First-principles data

compound & space group & system & functional & result \\
\hline
tantalum tungsten titanium carbide Ta$_{4}$WTiC$_{6}$ & C2/m & +1.2% biaxial strain parallel to (100) & PBE & N(E) within ~0.4 eV of E$_{F}$ 0.342 states/eV per atom; strain energy 5.724 meV per atom; average in-plane normal stress (+ tensile, − compressive) 7.030 GPa \\
ordered In$_{0.25}$Ga$_{0.75}$P$_{0.75}$As$_{0.25}$ & Cm & -2% biaxial strain parallel to (001) & PBEsol & conduction-band effective mass 0.11 m₀ \\
ordered Ge$_{1.5}$Si$_{1.5}$N$_{4}$ & C2 & -0.5% strain applied along the [100] axis & GLLB-SC & conduction-band effective mass 0.34 m₀ \\
sodium manganese telluride Na$_{6}$MnTe$_{4}$ & P6$_{3}$mc & in the ferromagnetic phase & PBEsol & magnetization M 0.45 μB per atom \\